DFT results

We ran HSE06 + transition-state theory with a kT/h prefactor on an O vacancy near an interface of the Al-doped HfO₂/SiO₂ bilayer on Si(001) (2.3 Å into the amorphous SiO2 from interface 2, the first interface of SiO2 with HfO2, total charge 0, reaction: Si-Si + H2 → Si-H + H-Si) (remark: one path at one site in one model; an end point may not be fully relaxed; the path dips below its start; not checked against measurements) and found that its log10(kf/s⁻¹) with zero-point energy correction at 125 °C is -10.8 and its log10(kf/s⁻¹) with zero-point energy correction at 400 °C is -0.9.
We ran RPBE on r²SCAN+rVV10 geometries on a shorted capacitor of wurtzite Al0.67Sc0.33N (0001) between Ti-ended TiN(111) electrodes (8 cation planes thick, ordered alloy with zigzag chains of the rarer cation, rock-salt TiN strained to fit the film, abrupt single-domain model, with Sc in place of all the outermost cations at its top interface, polarized toward the top interface) (remark: the same calculation in HSE06 missed its lab check; the electrode is strained by up to 5.6%) and found that its n-type SBH (polarization away from the interface) is 0.48 eV, its electron SBH at the interface on the head side of the polarization vector is 1.30 eV, its depth of the valence-band maximum below the electrode Fermi level (P away from the interface) is 2.48 eV and its φBp at the interface where P points from the film into the electrode is 1.66 eV.